Calculated properties

1. PtGe2 (Pnnm), at 300 K: r2SCAN (remark: metallic, and in good metals electrons carry most of the heat; the lattice part leaves out scattering by electrons, so may be too high) electron thermal conductivity k_e at 300 K (WF law) 27 W/m-K, lattice heat conductivity 7.0 W/m-K, κ_L (isotopically pure) 7.0 W/m-K, phonon thermal conductivity κ_ph in grains of size 100 nm 3.9 W/m-K, lattice thermal diffusivity 3.1 mm²/s, isochoric volumetric heat capacity 2.23 MJ/(m³ K), heat-capacity-weighted relative anharmonic linewidth (% of phonon frequency) 2.0
2. MAX-phase Ti2GaC, at 300 K: r2SCAN (remark: metallic, and in good metals electrons carry most of the heat; the lattice part leaves out scattering by electrons, so may be too high) electron thermal conductivity k_e at 300 K (WF law) 50 W/m-K, κ_L along a 18 W/m-K, phonon thermal conductivity along b 18 W/m-K, κ_lat (c axis) 13 W/m-K